formula & symmetry & theory & result \\
\hline
Y6CuZn5 & Cmmm & r²SCAN & Y 4d electron count per atom (filled states) 2.5; occupied Y 4d band center relative to the Fermi level -1.80 eV; Cu 3d electron count per atom (filled states) 9.7; occupied Cu 3d band center relative to the Fermi level -3.08 eV; Zn 3d electron count per atom (filled states) 9.9; occupied Zn 3d band center relative to the Fermi level -7.23 eV \\
triclinic CsTiSe$_{3}$ & P$\bar{1}$ & r²SCAN+rVV10 & volume 30.8 Å^3/atom \\
orthorhombic Ba$_{3}$In$_{8}$Sn$_{3}$ & Immm & r²SCAN & CIELAB lightness 84; a* coordinate in CIELAB color space 0.00; color parameter b* -1; C* (CIELAB color) 1 \\
hexagonal TlInBi & P$\bar{6}$m2 & r²SCAN+rVV10 & ΔH$_{f}$ -0.01 eV/atom \\
monoclinic La$_{2}$Rh$_{2}$Si & C2/c & r²SCAN & volume 21.5 Å^3/atom \\
monoclinic C$_{10}$H$_{18}$O$_{5}$ & C2 & r²SCAN+rVV10 & volume 7.8 Å^3/atom \\
monoclinic LiCa$_{2}$IO$_{6}$ & P2$_{1}$/c & r²SCAN & 11 component of the elastic stiffness tensor in Voigt notation 172 GPa; 12 component of the elastic stiffness tensor in Voigt notation 48.5 GPa; 13 component of the elastic stiffness tensor in Voigt notation 68.9 GPa; 22 component of the elastic stiffness tensor in Voigt notation 142 GPa; 23 component of the elastic stiffness tensor in Voigt notation 68.2 GPa; 33 component of the elastic stiffness tensor in Voigt notation 143 GPa \\
cubic CePt$_{3}$ & Pm$\bar{3}$m & r²SCAN & average Bader volume per Ce atom 15.7 Å3; average Bader volume per Pt atom 18.5 Å3 \\